DFT results

## MgNiO₂ in #141, (001) plane strained biaxially by -1%
hybrid DFT (HSE06) results
remark: not the ground state
a: 4.153 Å
c: 8.422 Å
mass density: 5.260 g/cc
⟨d_NN⟩: 2.076 Å
minimum distance from Ni to its nearest neighbors: 2.076 Å
longest center-to-vertex distance in the Ni coordination polyhedron: 2.110 Å

## ordered Hf₀.₅Zr₀.₂₅Ti₀.₂₅N in #25
DFT (r2SCAN) results
a: 3.174 Å
cell parameter along the b axis: 4.482 Å
c: 6.343 Å
mass density: 10.16 g/cc
⟨d_NN⟩: 2.218 Å

## Ga₂S₃ in #8
hybrid DFT (HSE06) results
a: 16.27 Å
cell parameter along the b axis: 3.687 Å
c: 9.041 Å
mass density: 3.176 g/cc
⟨d_NN⟩: 2.241 Å
conventional unit-cell parameter β: 114.7 °
observed: Ga2S3 (Cc): density = 3.7 g/cm³

## ordered Mg₀.₂Cd₀.₄Hg₀.₄Se in #119, -1.2% axial strain in the [110] direction
hybrid DFT (HSE06) results
a: 4.317 Å
c: 30.67 Å
mass density: 6.073 g/cc
⟨d_NN⟩: 2.639 Å
minimum distance from Se to its nearest neighbors: 2.586 Å
longest center-to-vertex distance in the Se coordination polyhedron: 2.669 Å

## 2H-NbSe₂, (0001) plane strained biaxially by +4.5%
r2SCAN+D3(BJ) results
a: 3.614 Å
c: 12.62 Å
mass density: 5.839 g/cc
⟨d_NN⟩: 2.636 Å
minimum distance from Se to its nearest neighbors: 2.636 Å
longest center-to-vertex distance in the Se coordination polyhedron: 2.636 Å
observed: unstrained NbSe2 (P63/mmc): a = 3.44 Å, density = 6.3 g/cm³

## GeSi₅ in #156
DFT (r2SCAN) results
a: 3.872 Å
c: 9.475 Å
mass density: 2.876 g/cc
⟨d_NN⟩: 2.360 Å
minimum distance from Si to its nearest neighbors: 2.349 Å
longest center-to-vertex distance in the Si coordination polyhedron: 2.403 Å

## MgLaAgP2 in Cm
hybrid DFT (HSE06) results
a: 7.400 Å
cell parameter along the b axis: 4.273 Å
c: 6.971 Å
mass density: 5.018 g/cc
⟨d_NN⟩: 2.675 Å
average distance from Ag to its 4 nearest neighbors: 2.630 Å

## La₂MnCoSi₆ in #38, (001) plane strained biaxially by -0.75%
DFT (r2SCAN) results
a: 5.883 Å
cell parameter along the b axis: 5.867 Å
c: 9.801 Å
mass density: 5.500 g/cc
⟨d_NN⟩: 2.426 Å
minimum distance from Si to its nearest neighbors: 2.253 Å